1. bond scission in (CH3)2NNH2* to give N(CH3)2* and NH2* on Ir(111) with a pre-existing CH2CHCH2 adlayer of density 2.9 nm⁻², 1.03 nm² of surface per periodic cell: r2SCAN+rVV10//rev-vdW-DF2 (remark: the same calculation in rev-vdW-DF2 missed its lab check on clean surfaces' barriers; the layer rearranges into a higher form than its reference, and a lower one may exist; any barrier to entering the layer is left out) Ea,app (from the gas-phase reactant) -1.10 eV
2. pristine Al(111), C atom (in C6H7; bonded to 3 H and C) of reacted Pt(MeCp)Me3 (split into C3H9Pt (on Al) and C6H7 (on Al)), areal coverage of 0.91 per square nanometer: r2SCAN on r2SCAN+rVV10 geometries (remark: other products may be lower) atoms-in-molecules (AIM) charge on C in the ground state 0.03 e
3. amorphous oxide of Ga and Zn in the atomic ratio 5:1, O atom (bonded to 3 Ga at 1.84 to 1.86 Å) (the lower in coupling of 2 such), sample 6, generated by quenching, no defect introduced: HSE06 on r2SCAN geometries (remark: such values missed their lab check; a learned potential made the glass) C_Q(¹⁷O) 6.28 MHz
4. reaction HfCp2Cl2* → HfCp2Cl* + Cl* on Si-terminated HfSi(210) (axes b < c < a): harmonic transition-state theory on RPBE//rev-vdW-DF2 decadic logarithm of the forward rate coefficient in s⁻¹ at 200 °C 10.0, decadic logarithm of the forward rate coefficient in s⁻¹ at 300 °C 10.7, decadic logarithm of the forward rate coefficient in s⁻¹ at 400 °C 11.1, base-10 logarithm of the per-site reverse rate constant in s⁻¹ at 300 °C and unit coverages 13.1, log10 γ at 300 °C, γ = reaction probability per gas-surface collision -6.1
5. Al(CH3)3 adsorbed on Al-terminated θ-CuAl2(001) precovered with 3.8 (Cp) per nm², 1.83 nm² of surface per periodic cell: rev-vdW-DF2 (remark: the surface itself rearranges; the search may have missed a lower arrangement of the layer) net charge of the adsorbed species by Bader analysis -0.01 e, ΔΦ_ads 0.38 eV, highest-frequency harmonic mode of the adsorbate 2996 cm-1
6. clean NiSi(010) slab (Miller indices referred to the Pnma cell with b shortest), O atom (bonded to C, and to Si of the surface) of intact adsorbed Cr(CO)6, areal coverage of 0.89 per square nanometer: PBEsol ΔSCF on r2SCAN+rVV10 geometries (remark: not checked against measurements; the thin slab distorts; the surface is metastable, as it has a lower form; at best metastable, as a reacted form is lower) BE(O 1s) + Φ(adsorbate-free surface) − BE(O 1s, O bonded to C in Cr(CO)6 gas) -3.71 eV
7. monoclinic HfO2, space group P21/c, doped with strontium (3.12% of cation sites) and containing 1.56% compensating oxygen vacancies, in-plane lattice fixed to the polar phase's (001) plane at +2% biaxial strain, most stable orientation of this phase, one Hf31SrO63 special quasirandom structure: HSE06 on r2SCAN+rVV10 geometries (remark: not checked against measurements) highest occupied level relative to that of the polar Pca2_1 film, aligned at the anions 0.02 eV, CBM relative to the polar Pca21 film's CBM, anion-aligned 0.30 eV
8. bulk PdCl2 crystal (space group Pnnm), etch reaction PdCl2(s) + 2 Hacac(g) → Pd(acac)2(g) + 2 HCl(g): rev-vdW-DF2//r2SCAN+rVV10 (remark: only r2SCAN+rVV10 has a lab check's verdict) total reaction energy per atom removed 1.38 eV